* Cd3SeS2 (space group Imm2), temperature: 300, grain: 20: Boltzmann equation in the hybrid HSE06 mean phonon thermal conductivity at 300 K from Boltzmann transport with the HSE06 hybrid functional 11.07 W/mK, lattice thermal conductivity along the least conductive direction at 300 K (BTE, HSE06) 10.67 W/mK, HSE06 Boltzmann-transport lattice thermal conductivity anisotropy (highest/lowest direction) at 300 K 1.06, HSE06-BTE average phonon linewidth normalized by frequency at 300 K 1.75 %, κC/(κP + κC) at 300 K (phonon BTE, HSE06) 0.88 %, directionally averaged HSE06 κL at 300 K with 20 nm grains 1.85 W/mK
* chalcopyrite cadmium germanium phosphide (space group No. 122): a thermal average over PBEsol's bands (fitted to HSE06's, with spin-orbit coupling) conductivity effective mass of holes from the HSE06 band structure 0.373 m_e
* Zr2Ti2C3(201) (space group No. 12): r²SCAN surface energy γ 2.2 J/m²
* thortveitite-type Cd2As2O7 (space group C2/m): HSE06, on the structure from r2SCANh, of the electrons alone, at long wavelengths n_HSE06 1.790, birefringence Δn calculated with HSE06 0.040
* Sr2MnHfO6 (space group I4/m): HSE06, on the structure from r2SCAN electronic part of the relative permittivity (εel) 4.89
* Na3TlFe2O6 (space group No. 12): r2SCAN+U formation energy per atom -1.6 eV atom⁻¹
* Hf2CuSi2 (space group P4/mbm), (210) surface: r²SCAN surface energy γ 1.9 J/m²
* monticellite (calcium magnesium orthosilicate) (space group No. 62): derived from AMSET without the carriers' screening of phonons (r2SCAN's bands fitted to HSE06's, with spin-orbit coupling), and from the phonons' Boltzmann equation (r2SCAN) n-type zT_max at 600 K with κ_lat extrapolated from 300 K 0.0238
* LaCu3 (space group Cmcm): r²SCAN computed band gap 0.0 eV
* Tl5Cu4S4 (space group I4/m): r²SCAN density ρ 8.22 g/cc, signed distance to the hull of all other phases (positive above) 56 meV per atom, cohesive energy (E_coh) 3.20 eV atom⁻¹, N(EF) 0.15 per eV per atom
* AlSbSe3 (space group No. 36): HSE06+D3 HSE06 maximum zone-center phonon frequency without the non-analytical term correction 422 cm⁻¹, HSE06 differential Raman cross section per unit volume of the most intense peak above 50 cm⁻¹ 5292.4 10⁻⁹ per cm and steradian, fraction of the total integrated Raman intensity in the strongest peak (HSE06) 27 %, total Raman scattering efficiency above 50 cm⁻¹ (HSE06, LO modes excluded) 19860.4 10⁻⁹ per cm and steradian, dominant Raman peak frequency from the HSE06 hybrid functional 202 cm⁻¹
* cesium silver antimony chloride double perovskite (space group No. 225): rev-vdW-DF2 formation energy per atom -1.5 eV atom⁻¹
* Mg6Ge2Si (space group Immm), (015) surface: r²SCAN surface energy γ 0.8 J/m²
* K2PdSe2 (space group No. 71): r2SCAN+rVV10 net magnetic moment μ 0.0 μB per atom
* ZrGeSb (space group No. 129): r²SCAN density ρ 7.45 g/cc, signed distance to the hull of all other phases (positive above) 3 meV per atom, cohesive energy (E_coh) 4.68 eV atom⁻¹, N(EF) 0.32 per eV per atom
* Co4Ta2O9 (space group No. 165): r2SCAN+U+rVV10 four-phonon contribution to the total scattering rate of heat-carrying phonons at 300 K (BTE, r2SCAN+U) 6.2 %, mean free path at which the normalized cumulative κph reaches 0.5 at 300 K in r²SCAN+U BTE calculations 55.2 nm, ΔκL/κL on enriching every element to a single isotope (T = 300 K, r2SCAN+U+vdW) 0.41 %
* 18R-SnSe2 (space group R-3m): r2SCAN+rVV10 density ρ 5.82 g/cc, signed distance to the hull of all other phases (positive above) -67 meV per atom, cohesive energy (E_coh) 3.40 eV atom⁻¹; vs measured: SnSe2 (P-3m1): cohesive energy 3.03 eV per atom (heats of formation); SnSe2 (trigonal, P-3m1): density 6.01 g/cm³
* FeIn(BO3)2 (space group No. 148): r2SCAN+U net magnetic moment μ 0.0 μB per atom
* MgZn2N2 (space group No. 164): an optimally tuned hybrid (PBE-based) tuned short-range Hartree–Fock exchange fraction 17.4 %, spread of the WF selected for tuning 1.66 Å²
* Ba3Al2Ge3 (space group No. 63): r2SCAN+rVV10 modulus of rigidity 24 GPa, E 59 GPa
* Ti3WN6 (space group No. 36), temperature: 300, grain: 20, mass of: Ti, mass: 91.2: Boltzmann equation in r2SCAN, with Ti's mass set to 91.2 wave-like tunneling fraction of the lattice thermal conductivity at 300 K from the Boltzmann transport equation in r2SCAN with the mass of one element altered 11.67 %, 4-phonon to total scattering rate ratio τ_4ph⁻¹/τ_tot⁻¹ for heat-carrying modes with one element's mass rescaled (phonon BTE, r2SCAN, 300 K) 3.6 %, phonon mean free path at 50% cumulative lattice thermal conductivity at 300 K (BTE, r2SCAN, one element's mass changed) 18.3 nm, a-axis lattice thermal conductivity κ_lat at 300 K with mass substitution on one element (r2SCAN, phonon BTE) 5.51 W/mK, b-axis lattice thermal conductivity at 300 K (BTE, r2SCAN) with the atomic mass of one element changed 2.30 W/mK, lattice thermal conductivity along the c axis at 300 K (BTE, r2SCAN, one element's mass modified) 6.20 W/mK
* Ca4CdIn3 (space group No. 139): r²SCAN computed band gap 0.0 eV
* HfMoN2 (space group No. 62): r²SCAN density ρ 11.61 g/cc, signed distance to the hull of all other phases (positive above) 9 meV per atom, cohesive energy (E_coh) 6.68 eV atom⁻¹, N(EF) 0.25 per eV per atom
* ilmenite-type CuVO3 (space group No. 148): r2SCAN+U V/N 10 Å3/atom